{"formula": "monoclinic V-Ga-Al compound V2Ga3Al4", "sg": "C2/m", "xc": "r2SCAN", "interband part of Im ε(ω) at a photon energy of 3 eV": 26, "interband part of Im ε(ω) at a photon energy of 5 eV": 17}
{"formula": "Ag2CdSnSe3S", "sg": "Cm", "xc": "r2SCAN+rVV10", "mh* (4° from a) [m_e]": 0.27, "m* of holes at 4° from the normal to (001) [m_e]": 0.86, "effective mass of holes in the b direction [m_e]": 2.1}